Crystal  Symmetry  System  Functional  Remark  Surface energy [J/m2]
(10-12)-oriented C40 tantalum disilicide surface  -  -  r2SCAN+rVV10  -  2.5
(01-15)-oriented bismuth antimonide surface  R3m  -  r2SCAN+rVV10  -  0.5
YNi2Ga5  Immm  (121) surface, no spin  r²SCAN  -  1.2
(120)-oriented NiPdSi2 surface  Pmc21  NSP calculation  r2SCAN+rVV10  -  1.8
(10-11)-oriented hexagonal close-packed osmium surface  -  -  r²SCAN  -  3.7
(101)-oriented CaPd2As surface  Pnma  -  r²SCAN  -  0.9
(31-2)-oriented Hf2NiGa3 surface  Cm  NSP calculation  r²SCAN  -  1.7
YAG (Y3Al5O12)  Ia-3d  (100) surface  r²SCAN  -  1.8
(105)-oriented CaMn2Ge2 surface  I4/mmm  -  r²SCAN  -  1.1
Cr3Rh7  C2/m  (40-1) surface  r²SCAN  -  2.6
(112)-oriented scandium vanadate surface  Cmcm  -  r²SCAN  -  0.7
FeGe  C2/m  (31-1) surface  r²SCAN  -  1.4
NbIBr2Cl  Immm  (031) surface  r2SCAN+rVV10  -  0.1
LaBi3Te6  P21/m  (100) surface  r2SCAN+rVV10  -  0.4
PtTeCl2  P-1  (11-1) surface  r2SCAN+rVV10  -  0.3
(100)-oriented PbTi3O7 surface  P21/m  -  r²SCAN  -  0.6
Th4AlGe  I422  (112) surface  r2SCAN+rVV10  -  1.5
(01-1)-oriented sodium orthotitanate surface  P-1  -  r²SCAN  -  0.6
(010)-oriented GaAl3N4 surface  Pm  -  r²SCAN  -  2.4
(101)-oriented rubidium azide surface  P4/mmm  -  r²SCAN  -  0.2
(001)-oriented Ca3In4Sn surface  Cmcm  -  r2SCAN+rVV10  -  0.7
MnFe6Ge  Cmmm  (111) surface  r²SCAN  -  2.3
LaRh6Ge4  P-6m2  (20-21) surface  r²SCAN  -  1.6
(0001)-oriented Ni2In-type dicobalt germanide surface  -  -  r²SCAN  perhaps lowered by a distortion  1.2